Crystal; Symmetry; Case; Theory; Remark; Result; measured
cadmium sulfide; P6_3/mmc; (11-20) facet, 7.6 Å slab; vdW-DF-cx; -; electron affinity 4.86 eV; CdS (P63mc): electron affinity 4.5 eV (n-type)
HfTe3; P21/m; -; PET-OMat-S (machine-learned potential); doubtful: it includes the strain energy of another functional's geometry; energy of formation -0.62 eV per atom; -
CdZn2SSe2; Cm; (010) surface, 6.1 Å film; PBE; -; electron affinity 3.95 eV; -
Mo3CrN4; P-3m1; -; PBEsol; -; lowest optical phonon at the zone centre (negative if imaginary) 134.5 cm⁻¹; -
Mg2Ti3SnO10; Cm; -; SevenNet-l3i5 (machine-learned potential); -; energy of formation -2.70 eV per atom; -
FeNi2; P2/m; -; EAM (force field); -; lowest optical phonon at the zone centre (negative if imaginary) 146.3 cm⁻¹; -
1T-TiSe2; P-3m1; sheet, 1 layer; rev-vdW-DF2; -; density of states within about 0.2 eV of the Fermi level 0.333 states/eV per atom; -
SiC; P3m1; (11-20) surface, 7.7 Å film; PBEsol; -; "mean distance to the nearest neighbour 1.728 Å; distance between the film's outermost nuclei 6.388 Å; shortest distance between two atoms 1.358 Å"; -
FePd; R-3m; (11-20) surface, 9.5 Å film; revPBE; -; work function 3.98 eV; -
AsSbI6; R3; sheet, 2 layers; HSE06@PBE; -; theoretical smallest direct gap 2.671 eV; -
In5Sb4Bi; Imm2; -; MACE-MPA-0 (machine-learned potential); -; volume 36.7 Å³ per atom; -
ordered In0.8Ga0.2As; Cm; neutral point defect Ga_In (site 3 of 4), 30-atom cell, chemical potentials of the pure elements; MACE-MPA-0+D3(BJ) (machine-learned potential); -; defect formation energy -0.19 eV; -
AuSn4; C2/c; neutral point defect O_i, 30-atom simulation cell; r2SCAN; -; density of states within about 0.4 eV of the Fermi level 0.368 states/eV per atom; -
ordered W0.5Mo0.5Se2; Pmma; 2D sheet, thickness of 2 layers; PBE; -; ionization potential 5.03 eV; -
Sn2Ge3SeTe4; Cm; (010) facet, 4.2 Å slab; HSE06; doubtful: the k-mesh, or the interpolation on it, may be too coarse; ionization potential 4.78 eV; -
Zr4C3N; R-3m; (11-20) facet, 5.0 Å slab; PBE; -; surface energy 3.23 J/m²; -